Task: estimate the r2SCAN meta-GGA result for Nb_Hf in o-hafnium dioxide in Pca2₁, No. 29 (remark: the spin is unsure).
Answer: local moment on the Nb atom (charge -1, in its PAW sphere) 1.44 μB and local moment on the Nb atom (charge -4, in its PAW sphere) 0.76 μB